{"formula": "precursor complex in the gas-phase ligand metathesis of RhCl(PF3)2 with BH3 giving RhH(PF3)2 and BH2Cl", "case": "multiplicity: singlet", "xc": "ωB97M-V//ωB97X-D3(BJ)", "remark": "not checked against measurements", "298 K enthalpy referenced to the isolated reactants [kJ mol⁻¹]": -97.0}